DFT results

a mean-field microkinetic model on r2SCAN+rVV10//rev-vdW-DF2 (worse than guessing on published processes) gives Mo deposition on an Mo(110) substrate by thermal ALD with sequential exposures to MoO2Cl2 and then Al(CH3)3 (doses: 10 Pa for 2 s then 100 Pa for 10 s, with 5 s purges) (remark: this model missed its lab check; saturation is unsure, as dense layers rebuild the surface; no growth of Mo, with solid Al2O3 favoured; that may be false, as this functional puts deposition too far uphill; not yet steady) a net growth per cycle (GPC) of Mo at 400 °C of 0.0060 atoms/nm².